Simulation summary

Task: estimate the r2SCAN+rVV10 result for the etch step (*O)3Si(OH) + HF(g) → (*O)2SiF(OH) + *OH (HF breaking the Si-O back bond, with a neighbouring group of the surface as the proton's relay) on α-cristobalite SiO2(101) with 4.9 single silanols per nm² (1.63 nm² cell) (remark: this method missed its lab check on barriers; a lower path may exist).
Answer: reaction barrier with respect to the adsorbed reactant 2.06 eV, transition-state energy relative to the separated reactants 1.34 eV and reverse barrier 1.18 eV